Calculations on zinc blende gallium monophosphide (space group F-43m) with DFT-HSE06 yield an on-site force constant of Ga (in any direction) of 11.3 eV/Å².